First-principles data

TiN(100) (clean surface), HCOOH adsorbed, 1.16 nm² cell
functional: r2SCAN+rVV10
remark: not checked against measurements
molecular ΔE_ads (negative for binding): -1.17 eV

W (110), bare, HfCl4 adsorbed on a full inhibitor layer of pyridine (bound by pyridine → C5H4N* + ½ H2; 4.7 per nm²), less one molecule per cell,, 1.48 nm² cell
functional: optB88-vdW//r2SCAN+rVV10
remark: not checked against measurements; the inhibitors move aside, over an unknown barrier
molecular ΔE_ads (negative for binding): -2.18 eV

methylated amorphous SiO2 (a model of SiOCH), with 2.8 Si-CH3 and 1.4 OH per nm², H2O adsorbed on a full inhibitor layer of butylphosphonic acid (bound by BuPO3H2 + OH* → PC4H10O3* + H2O; 0.7 per nm²), 1.45 nm² cell
functional: optB88-vdW//r2SCAN+rVV10
remark: r2SCAN+rVV10 missed its lab check on layers' densities and losses; one patch of a glass that a learned potential made; the slab may have a lower form
molecular ΔE_ads (negative for binding): -0.50 eV

Ru (0001), bare, (benzene)(1,3-cyclohexadiene)ruthenium adsorbed on a full inhibitor layer of bis(dimethylamino)dimethylsilane (bound by SiMe2(NMe2)2 → SiC6H17N2* + ½ H2; 1.9 per nm²), 1.57 nm² cell
functional: optB88-vdW//r2SCAN+rVV10
remark: not checked against measurements
molecular ΔE_ads (negative for binding): -0.90 eV

a-Si3N4 surface bearing 4.3 NH2 groups and 4.3 NH groups per nm², bis(ethylcyclopentadienyl)ruthenium adsorbed on a full inhibitor layer of acetylacetone (enol) (bound by Hacac + NH2* → C5H7O2* + NH3; 3.4 per nm²), less one molecule per cell,, 1.16 nm² cell
functional: r2SCAN+rVV10
remark: not checked against measurements; one patch of a glass that a learned potential made; the slab has a lower form
molecular ΔE_ads (negative for binding): -0.85 eV

amorphous HfO2 with 6.7 OH per nm², bis(ethylcyclopentadienyl)ruthenium adsorbed on a full inhibitor layer of acetic acid (bound by AcOH + OH* → C2H3O2* + H2O; 6.7 per nm²), less one molecule per cell,, 1.19 nm² cell
functional: ωB97M-V//r2SCAN+rVV10
remark: not checked against measurements; one patch of a glass that a learned potential made
molecular ΔE_ads (negative for binding): -0.77 eV

amorphous Al2O3 with 7.2 OH/nm², tetrakis(ethylmethylamido)hafnium adsorbed, 2.22 nm² cell
functional: r2SCAN+rVV10
remark: not checked against measurements; includes a surface proton's move; one patch of a glass that a learned potential made; the slab has a lower form
molecular ΔE_ads (negative for binding): -1.67 eV